First-principles data

With r2SCAN+rVV10, we obtain for a bilayer of HfSSe (Se-Hf-S from the bottom) on HfSSe (S-Hf-Se from the bottom) in AbC BcA stacking (sites labeled bottom to top, uppercase for anions and lowercase for cations) (remark: not checked against measurements) an energy relative to AbC AbC stacking of 20.93 meV per unit cell, an interlayer spacing between the facing atomic planes of 3.277 Å, an interlayer shear mode of rigid layers of 10.1 cm-1 and an interlayer breathing mode of rigid layers of 27.3 cm-1.

Calculations on zinc blende AlN with Zn on 8.33% of the cation sites and Sn on 8.33% of the cation sites (stress-free, one quasi-random Al40Zn4Sn4N48 cell) with HSE06 on r2SCAN+rVV10 geometries (remark: this method missed its lab check) yield a theoretical band gap (counting any defect levels) of 3.17 eV.

Calculations on the protonolysis reaction WH2Cl3(g) + H2(g) → WH3Cl2(g) + HCl(g) with PW6B95-D3(BJ)//ωB97X-D3(BJ) (remark: the same calculation in ωB97M-V missed its lab check on transition metals' reaction enthalpies; a structure keeps a stray imaginary mode; strong spin-orbit coupling is left out) yield a reaction enthalpy at 298 K of 99.0 kJ/mol.

Calculations on a boron–phosphorus defect pair (B_Si–P_Si) in α-quartz SiO2 (N↑ − N↓ equivalent to 1 μB at q = -1 and 0 μB at q = -2, higher-lying local minimum at q = -1) with DD-r2SCAN (remark: one charge is never the lowest (negative U); the pair isn't bound at some charges) yield a transition level above valence band (-1/-2) of 7.76 eV and a transition level below conduction band (-1/-2) of 2.82 eV.

Calculations on Ca on Ga's site next to interstitial Li in β-Ga2O3 (C2/m) (charge +1, spin 1/2, on the Ga site with 6 O at a mean 2.00 Å, about C1 symmetry, nucleus: Ga with 4 O at 1.80 to 1.91 Å, 1.91 Å from the atom with the most spin) with PBEsol on HSE06 geometries (remark: the isotropic part lacks core polarization) yield an isotropic ⁶⁹Ga hyperfine coupling a of -54.9 MHz and an axial ⁶⁹Ga hyperfine coupling b (A∥ = a + 2b) of 1.59 MHz.

With BEEF-vdW on rev-vdW-DF2 geometries, we obtain for an ordered monolayer of the phosphonic acid C11H26NO3P (R-PO(OH)2 → RPO3H* + H*, R = 11-aminoundecyl, H* on a surface anion) on bare AlN(10-10) (2.59 molecules per nm², 2 per cell) (remark: this kind of calculation missed its lab check; such changes were mostly too negative; protons moved, so the layer isn't quite the equation's product) a change in work function on coating (the step in the vacuum level, with no band bending) of 1.00 eV.

Calculations on interstitial Fe in Dy2O3 (Ia-3) with DD-RSH-CAM (remark: a lower state may be missing; this method missed its lab check on levels) yield a zero phonon line (electron capture at charge +3) of 3.83 eV, a relaxation energy (electron capture at charge +3) of 1.45 eV, an emission peak if radiative (electron capture at charge +3) of 2.38 eV and an emission width at 300 K (electron capture at charge +3) of 0.80 eV.

Calculations on an O atom (neighbours Ga at 1.84 Å (which has 4 O), Zn at 2.04 Å (3 O), Zn at 2.06 Å (4 O), Zn at 2.10 Å (5 O); 2.65 Å from the defect) at an O vacancy (charge 0; the missing O was bonded to 1 Ga and 2 Zn; nearest metals Ga at 1.5 Å, Zn at 1.6 Å, Zn at 2.5 Å, Ga at 3.2 Å and Ga at 3.5 Å) in amorphous GaZnO_x (Ga/Zn = 5/1) with LAK on r2SCAN geometries (remark: such values missed their lab check; a learned potential made the glass) yield a quadrupole coupling C_Q of ¹⁷O of -4.22 MHz and a field-gradient asymmetry η of 0.09.

Calculations on Hf on Ga's site with added H near the interface of amorphous Al2O3 on β-Ga2O3(-201) (2.3 Å into the β-Ga2O3 from interface 1) with HSE06 (remark: one site in one model; its depth differs with its charge; not checked against measurements) yield a binding energy (positive if bound) relative to interstitial H 4.3 Å into the β-Ga2O3 (Fermi level at the VBM of β-Ga2O3) of -0.05 eV, a binding energy (positive if bound) relative to interstitial H 4.3 Å into the β-Ga2O3 (Fermi level at mid-gap of β-Ga2O3) of -0.05 eV and a binding energy (positive if bound) relative to interstitial H 4.3 Å into the β-Ga2O3 (Fermi level at the CBM of β-Ga2O3) of -0.05 eV.

With r2SCAN, we obtain for an Ir atom inserted into amorphous MgAl2O4 (EF − E_VBM = Eg/2) (remark: not checked against measurements; a learned potential made the glass) a most stable charge state of 1 e.

With HSE06, we obtain for molybdenum substituting for titanium (Mo_Ti) in rutile (TiO2) (charge -1, spin 3/2, about D2h symmetry, nucleus: Ti with 6 O at 1.90 to 2.01 Å, 2.95 Å from the atom with the most spin, mean of 2 alike) (remark: hardly checked against measurements for such a metal; much of the isotropic part may be the PAW potential's error; the orbital term is left out, and may be large) a principal ⁴⁷Ti hyperfine value (smallest in size) of -0.30 MHz, a principal ⁴⁷Ti hyperfine value (middle in size) of -0.31 MHz, a principal ⁴⁷Ti hyperfine value (largest in size) of -0.74 MHz and a core-polarization part of the isotropic ⁴⁷Ti hyperfine coupling of 1.02 MHz.

Calculations on a Cl atom (in Cl3Ti; bonded to Ti, and to In of the surface) of reacted TiCl4 (split into Cl3Ti (on In and O) and Cl (on In)) on bare (111) slab of bixbyite-phase In2O3 (adsorbed at an areal density of 0.56/nm²) with r2SCAN+rVV10 (remark: other products may be lower) yield a bond length Cl-Ti of 2.52 Å, a bond length Cl-In (to the surface) of 2.57 Å and a height above the adsorbate-free surface's top heavy atom of 1.4 Å.